Q: What does r²SCAN+rVV10 give for the reaction Si-CH3 + H2S → Si-SH + CH4 of one molecule with one Si-CH3 bond in hydrogenated amorphous SiCN with 39 atomic percent hydrogen (simulated as Si36N22C28H54) (at one 1.87 Å bond picked as typical, with the attacked Si bonded to 1 H and 3 C, and the leaving C to 3 H and 1 Si at angles of 105°, 113° and 114° to the bond, before the molecule comes) (remark: the glass is a bond-switching model)?
A: The net Bader charge of the silicon atom under attack is 2.74 e and the Bader effective charge of the departing C atom is -0.72 e.

Q: What does r²SCAN+rVV10 give for the reaction Si-H + H2O → Si-OH + H2 of one molecule with one Si-H bond in hydrogenated amorphous SiCN with 21 atomic percent hydrogen (simulated as Si46N32C26H28) (at one 1.49 Å bond picked for a low transition state and for a low product, with the attacked Si bonded to 1 H and 3 N, and the leaving H to 1 Si, at the transition state) (remark: the glass is a bond-switching model)?
A: The net Bader charge of the silicon atom under attack is 3.06 e, the Bader effective charge of the departing H atom is -0.59 e, the net Bader charge on the reacting molecule's O is -1.37 e and the q_Bader(transferred H) is 0.53 e.

Q: What does r²SCAN+rVV10 give for the reaction Si-CH3 + H2 → Si-H + CH4 of one molecule with one Si-CH3 bond in porous methylated silica glass (SiCOH) containing two CH3 groups per three Si (modeled by Si27C18O45H54) (before the molecule arrives at one representative 1.84 Å Si–C bond, attacked Si coordinated by 3 O and 1 C, leaving C by 3 H and 1 Si at 111°, 111° and 111° to that bond) (remark: the glass is a bond-switching model)?
A: The net Bader charge of the silicon atom under attack is 3.15 e and the Bader effective charge of the departing C atom is -0.76 e.

Task: estimate the r²SCAN+rVV10 result for the reaction Si-O + H2O → Si-OH + H-O of one molecule with one Si-O bond in B/P co-doped amorphous silica (3 B and 2 P per 14 Si, Si28B6P4O75 supercell) (product state for one 1.62 Å Si–O bond chosen for a low-energy transition state, attacked Si bonded to 4 O, leaving O bonded to 2 Si with a bond angle of 133°) (remark: the glass is a bond-switching model).
Answer: net Bader charge of the silicon atom under attack 3.26 e, Bader effective charge of the departing O atom -1.51 e, net Bader charge on the reacting molecule's O -1.48 e and q_Bader(transferred H) 0.70 e

Task: estimate the r²SCAN+rVV10 result for the reaction Si-O + HCl → Si-Cl + H-O of one molecule with one Si-O bond in organosilicate glass (SiCOH) with one methyl group to each Si (modelled as Si22C22O33H66) (at one 1.61 Å bond picked as typical, with the attacked Si bonded to 3 O and 1 C, and the leaving O to 2 Si at an angle of 149° to the bond, at the transition state) (remark: the glass is a bond-switching model).
Answer: net Bader charge of the silicon atom under attack 3.05 e, Bader effective charge of the departing O atom -1.51 e, net Bader charge on the reacting molecule's Cl -0.75 e and q_Bader(transferred H) 0.65 e

Q: What does r²SCAN+rVV10 give for the reaction Si-H + H2O → Si-OH + H2 of one molecule with one Si-H bond in silicon-rich hydrogenated amorphous silicon nitride (SiN:H) with 13% H (modelled as Si52N56H16) (at one 1.48 Å bond picked as typical, with the attacked Si bonded to 1 H, 2 N and 1 Si, and the leaving H to 1 Si, before the molecule comes) (remark: the glass is a bond-switching model)?
A: The net Bader charge of the silicon atom under attack is 2.14 e and the Bader effective charge of the departing H atom is -0.65 e.

Task: estimate the r²SCAN+rVV10 result for the reaction Si-N + NH3 → Si-NH2 + H-N of one molecule with one Si-N bond in a-Si2N2O (after reaction at one 1.79 Å bond chosen for a low-lying TS, a site with 4 N neighbors on the attacked Si and 3 Si on the leaving N, at 93° and 156° to the bond) (remark: a learned potential made the glass).
Answer: net Bader charge of the silicon atom under attack 3.10 e, Bader effective charge of the departing N atom -2.00 e, net Bader charge on the reacting molecule's N -1.64 e and q_Bader(transferred H) 0.45 e

Task: estimate the r²SCAN+rVV10 result for the reaction Si-O + NH3 → Si-NH2 + H-O of one molecule with one Si-O bond in regular-density glassy SiO2 (structure created by bond switching) (at one 1.64 Å bond picked for a low product, with the attacked Si bonded to 4 O, and the leaving O to 2 Si at an angle of 143° to the bond, before the molecule comes) (remark: the glass is a bond-switching model).
Answer: net Bader charge of the silicon atom under attack 3.26 e and Bader effective charge of the departing O atom -1.63 e

Q: What does r²SCAN+rVV10 give for the reaction Si-CH3 + H2O → Si-OH + CH4 of one molecule with one Si-CH3 bond in non-crystalline SiC hydrogenated to 42 at.% H (cell formula Si40C44H60) (at one 1.89 Å bond picked as typical, with the attacked Si bonded to 4 C, and the leaving C to 3 H and 1 Si at angles of 104°, 109° and 122° to the bond, in the product) (remark: the glass is a bond-switching model)?
A: The net Bader charge of the silicon atom under attack is 2.92 e and the net Bader charge on the reacting molecule's O is -1.45 e.

Q: What does r²SCAN+rVV10 give for the reaction Si-N + H2O → Si-OH + H-N of one molecule with one Si-N bond in a-Si4O5N2 (at one 1.75 Å bond picked for a low transition state, with the attacked Si bonded to 2 O and 2 N, and the leaving N to 3 Si at angles of 115° and 129° to the bond, before the molecule comes) (remark: a learned potential made the glass)?
A: The net Bader charge of the silicon atom under attack is 3.17 e and the Bader effective charge of the departing N atom is -2.30 e.

Task: estimate the r²SCAN+rVV10 result for the reaction Si-O + HF → Si-F + H-O of one molecule with one Si-O bond in OSG network (SiCOH) of composition Si32C16O48H32 whose bridging units are 25% CH2 (prior to gas exposure, at one typical 1.63 Å bond between the Si to be attacked (bound to 4 O) and the leaving O (bound to 2 Si, bond angle 128°)) (remark: the glass is a bond-switching model).
Answer: net Bader charge of the silicon atom under attack 3.26 e and Bader effective charge of the departing O atom -1.64 e

Task: estimate the r²SCAN+rVV10 result for the reaction Si-H + NH3 → Si-NH2 + H2 of one molecule with one Si-H bond in hydrogenated amorphous silicon nitride (SiN:H) with 20% H (modelled as Si44N62H26) (at one 1.48 Å bond picked as typical, with the attacked Si bonded to H at 1.48, N at 1.71, N at 1.75 and N at 1.75 Å, and the leaving H to 1 Si, with the molecule beside it, before it reacts) (remark: the glass is a bond-switching model).
Answer: net Bader charge of the silicon atom under attack 2.98 e, Bader effective charge of the departing H atom -0.67 e, net Bader charge on the reacting molecule's N -1.31 e and q_Bader(transferred H) 0.41 e

Q: What does r²SCAN+rVV10 give for the reaction Si-O + H2 → Si-H + H-O of one molecule with one Si-O bond in a-HfSiO4 (at one 1.59 Å bond picked for a low transition state, with the attacked Si bonded to 4 O, and the leaving O to 1 Si and 1 Hf at an angle of 103° to the bond, before the molecule comes) (remark: a learned potential made the glass)?
A: The net Bader charge of the silicon atom under attack is 3.23 e and the Bader effective charge of the departing O atom is -1.45 e.

Task: estimate the r²SCAN+rVV10 result for the reaction Si-H + H2O → Si-OH + H2 of one molecule with one Si-H bond in a-Si:H (10% H, H12Si108 cell) (at one 1.5 Å bond picked for a low transition state, with the attacked Si bonded to H at 1.50, Si at 2.30, Si at 2.32 and Si at 2.32 Å, and the leaving H to 1 Si, at the transition state) (remark: a learned potential made the glass).
Answer: net Bader charge of the silicon atom under attack 0.94 e, Bader effective charge of the departing H atom -0.55 e, net Bader charge on the reacting molecule's O -1.36 e and q_Bader(transferred H) 0.50 e

Task: estimate the r²SCAN+rVV10 result for the reaction Si-N + H2O → Si-OH + H-N of one molecule with one Si-N bond in a-SiBCN containing 8 at.% H (Si28B24N54C8H10 cell) (at one 1.86 Å bond picked for a low transition state, with the attacked Si bonded to 3 N and 1 C, and the leaving N to 3 Si at angles of 107° and 119° to the bond, before the molecule comes) (remark: the glass is a bond-switching model).
Answer: net Bader charge of the silicon atom under attack 2.89 e and Bader effective charge of the departing N atom -2.25 e

Q: What does r²SCAN+rVV10 give for the reaction Si-CH3 + HCl → Si-Cl + CH4 of one molecule with one Si-CH3 bond in OSG (SiCOH) with one methyl group per three Si atoms (modeled as Si30C10O55H30) (at the TS, single site selected for low ETS, initial d(Si–C) = 1.84 Å, attacked Si bonded to 3 O + 1 C, leaving C to 3 H + 1 Si at θ = 111°, 111°, 111° from this bond) (remark: the glass is a bond-switching model)?
A: The net Bader charge of the silicon atom under attack is 3.18 e, the Bader effective charge of the departing C atom is -0.43 e, the net Bader charge on the reacting molecule's Cl is -0.71 e and the q_Bader(transferred H) is 0.08 e.